Calculated properties

Compound & System & Method & Remark & Result \\
\hline
bare monoclinic WO3(001) & ordered monolayer of the carboxylic acid C19H38O2 (R-COOH → RCOO* + H*, R = octadecyl, H* on a surface anion) & BEEF-vdW on rev-vdW-DF2 geometries & this kind of calculation missed its lab check; at one density or more, protons moved, so the layer isn't quite the equation's product & surface coverage giving the lowest energy per molecule, out of 1.84 and 3.69 3.69 molecules/nm² \\
bare Cu(100) & ordered monolayer of the thiol C12H10S (R-SH → RS* + ½ H2, R = biphenyl-4-yl) & BEEF-vdW on rev-vdW-DF2 geometries & this kind of calculation missed its lab check; without the metal adatoms that real thiolates bind & grafting density σ with minimum energy per molecule (σ = 3.94, 4.51 or 5.26) 3.94 molecules/nm² \\
bare Ag(111) & ordered monolayer of the thiol C10H5F17S (R-SH → RS* + ½ H2, R = 1H,1H,2H,2H-perfluorodecyl) & rev-vdW-DF2 & this kind of calculation missed its lab check; without the metal adatoms that real thiolates bind & grafting density σ with minimum energy per molecule (σ = 2.32, 2.78 or 3.47) 2.32 molecules/nm² \\
bare anatase TiO2(101) & ordered monolayer of the phosphonic acid C11H25O4P (R-PO(OH)2 → RPO3H* + H*, R = 11-hydroxyundecyl, H* on a surface anion) & optB88-vdW on rev-vdW-DF2 geometries & this kind of calculation missed its lab check; at one density or more, protons moved, so the layer isn't quite the equation's product & grafting density σ with minimum energy per molecule (σ = 2.58, 3.45 or 5.17) 2.58 molecules/nm² \\
clean monoclinic HfO₂(1̄11) & ordered monolayer of the phosphonic acid C12H11O3P (R-PO(OH)2 → RPO3H* + H*, R = biphenyl-4-yl, H* on a surface anion) & BEEF-vdW on rev-vdW-DF2 geometries & this kind of calculation missed its lab check; at one density or more, a proton has passed between the heads, so the equation gives their average form & surface coverage giving the lowest energy per molecule, out of 2.29 and 4.58 2.29 molecules/nm² \\
β-Si₃N₄(0001) (6.0 OH/nm², 6.0 NH/nm²) & ordered monolayer of the silanetriol C8H20O3Si (O-H* + R-Si(OH)3 → O-Si(OH)2R* + H2O, R = octyl) & BEEF-vdW on rev-vdW-DF2 geometries & this kind of calculation missed its lab check; the silanes aren't cross-linked & surface coverage giving the lowest energy per molecule, out of 2 and 4 2.00 molecules/nm² \\
α-cristobalite SiO2(101) with 4.9 single silanols per nm² & ordered monolayer of the silanetriol C12H25F3O3Si (O-H* + R-Si(OH)3 → O-Si(OH)2R* + H2O, R = 12,12,12-trifluorododecyl) & r2SCAN+rVV10 on rev-vdW-DF2 geometries & this kind of calculation missed its lab check; the silanes aren't cross-linked & surface coverage giving the lowest energy per molecule, out of 2.45 and 4.9 4.90 molecules/nm² \\
bare Ru(0001) & ordered monolayer of the carboxylic acid C3H6O2 (R-COOH → RCOO* + ½ H2, R = ethyl) & optB88-vdW on rev-vdW-DF2 geometries & this kind of calculation missed its lab check & grafting density σ with minimum energy per molecule (σ = 3.97, 4.54 or 5.29) 4.54 molecules/nm² \\
clean monoclinic ZrO₂(1̄11) & ordered monolayer of the amine C8H19N (R-NH2 → RNH2*, R = octyl) & optB88-vdW on rev-vdW-DF2 geometries & this kind of calculation missed its lab check & surface coverage giving the lowest energy per molecule, out of 2.25 and 4.51 2.25 molecules/nm² \\
clean Mo(110) & ordered monolayer of the thiol C11H24OS (R-SH → RS* + ½ H2, R = 11-hydroxyundecyl) & optB88-vdW on rev-vdW-DF2 geometries & this kind of calculation missed its lab check & grafting density σ with minimum energy per molecule (σ = 3.58, 4.09 or 4.77) 3.58 molecules/nm² \\
clean W(110) & ordered monolayer of the amine C18H39N (R-NH2 → RNH2*, R = octadecyl) & BEEF-vdW on rev-vdW-DF2 geometries & this kind of calculation missed its lab check & grafting density σ with minimum energy per molecule (σ = 3.54, 4.04 or 4.72) 4.72 molecules/nm² \\
unfunctionalized Cu₂O(111) & ordered monolayer of the thiol C4H10S (R-SH → RS* + H*, R = butyl, H* on a surface anion) & rev-vdW-DF2 & this kind of calculation missed its lab check; a non-stoichiometric surface may be more stable; at one density or more, the molecules pull a cation off the surface, and may etch it; at one density or more, includes a rearrangement of the surface & surface coverage giving the lowest energy per molecule, out of 3.23 and 4.84 3.23 molecules/nm² \\
bare Ta(110) & ordered monolayer of the thiol C4H10S (R-SH → RS* + ½ H2, R = butyl) & BEEF-vdW on rev-vdW-DF2 geometries & this kind of calculation missed its lab check & grafting density σ with minimum energy per molecule (σ = 3.72, 4.35 or 5.21) 3.72 molecules/nm² \\
clean Co(0001) & ordered monolayer of the phosphonic acid C11H25O3P (R-PO(OH)2 → RPO3H* + ½ H2, R = undecyl) & optB88-vdW on rev-vdW-DF2 geometries & this kind of calculation missed its lab check & grafting density σ with minimum energy per molecule (σ = 3.17, 3.81 or 4.76) 4.76 molecules/nm² \\
adsorbate-free α-Al₂O₃(0001) & ordered monolayer of the phosphonic acid C10H6F17O3P (R-PO(OH)2 → RPO3H* + H*, R = 1H,1H,2H,2H-perfluorodecyl, H* on a surface anion) & r2SCAN+rVV10 on rev-vdW-DF2 geometries & this kind of calculation missed its lab check; at one density or more, protons moved, so the layer isn't quite the equation's product; at one density or more, includes a rearrangement of the surface & grafting density σ with minimum energy per molecule (σ = 2.04, 2.56 or 3.41) 2.56 molecules/nm² \\